First-principles data

| Formula | Symmetry | System | Method | Remark | Result |
|---|---|---|---|---|---|
| monoclinic Au$_{4}$Sn$_{2}$Sb | P2$_{1}$/m | Ag$_{\mathrm{Au}}$ (7-fold site), site fraction 1/16 | OFR2 | doubtful: it includes the strain energy of another functional's geometry | substitutional energy 0.39 eV |
| delafossite CuAlO2 | R-3m | - | OFR2 | - | theoretical maximum bandgap in the neighbourhood of the Fermi energy 1.978 eV; theoretical HOMO-LUMO energy gap ΔE$_{HL}$ 1.978 eV |
| tetragonal MgY$_{2}$Ni | P4/mmm | - | r2SCAN+rVV10 | - | formation energy -0.22 eV atom⁻¹ |
| trigonal Sc$_{2}$InAl$_{3}$N$_{6}$ | P$\bar{3}$m1 | - | B1WC | - | theoretical maximum bandgap in the neighbourhood of the Fermi energy 2.320 eV; theoretical HOMO-LUMO energy gap ΔE$_{HL}$ 2.320 eV |
| orthorhombic InGa$_{2}$Sb$_{3}$ | Cmc2$_{1}$ | (010)-oriented surface, 11.4 Å slab | DFT-PBEsol | - | ionisation energy 4.46 eV |
| orthorhombic VW$_{3}$N$_{4}$ | Imm2 | - | DFT-PBEsol | - | D(E) averaged from about 0.2 eV below to about 0.2 eV above E$_{F}$ 0.490 states/eV per atom; VRH shear modulus G 217.4 GPa; VRH Young's modulus 550.6 GPa; Poisson's ratio (Voigt–Reuss–Hill average) 0.266; polycrystalline P-wave velocity 6.945 km s⁻¹; transverse sound velocity v$_{t}$ of the polycrystalline aggregate 3.921 km s⁻¹ |
| cubic TiAuZn$_{2}$ | F$\bar{4}$3m | (110)-oriented surface, 4.4 Å slab | PBEsol+DMFT | - | largest long-lived d-shell local moment in the paramagnetic state 0.599 μ_B; largest equal-time local magnetic moment of any d shell 1.841 μ_B; m*/m$_{band}$ 1.436 |
| LiCa2AgCl6 | R3 | neutral Ca vacancy (site 2 of 2), 30-atom cell | M08-HX | doubtful | theoretical maximum bandgap in the neighbourhood of the Fermi energy 3.302 eV; net spin magnetisation per cell 2 μ_B |
| tetragonal Ag$_{7}$Cu | I4/mmm | O$_{\mathrm{i}}^{×}$, 32-atom host supercell, Ag-rich regime | r2SCAN+rVV10 | doubtful | formation enthalpy -0.11 eV |
| tetragonal ScPd$_{5}$Si | P4/mmm | - | DFT-PBEsol | - | D(E) averaged from about 0.4 eV below to about 0.4 eV above E$_{F}$ 0.226 states/eV per atom |
| monoclinic La$_{2}$HFCl$_{4}$ | C2/m | - | r2SCAN+D3(BJ) | - | mixing energy relative to LaHCl$_{2}$ and LaFCl$_{2}$ in the P63/mmc structure 2.691 meV/atom |
| orthorhombic GeSi$_{2}$ | Amm2 | Va$_{\mathrm{Ge}}^{×}$ (next to 1 Ge and 3 Si), 36-atom host supercell, Ge-rich regime | MS1 | doubtful: it includes the strain energy of another functional's geometry | formation enthalpy 4.31 eV |